First-principles data

| Crystal | System | Method | Remark | Quadrupole coupling C_Q of ¹⁷O [MHz] |
|---|---|---|---|---|
| underdense amorphous InGaZnO₄ of density 4.75 g/cm³ | O atom (bonded to 1 In, 1 Ga and 2 Zn; 3.99 Å from the defect) at interstitial H (charge +1; as a hydroxyl; nearest metals Ga at 2.4 Å, In at 2.6 Å, Zn at 2.8 Å, Ga at 3.2 Å and Zn at 3.3 Å) | LAK on r²SCAN geometries | such values missed their lab check; a learned potential made the glass | 1.74 |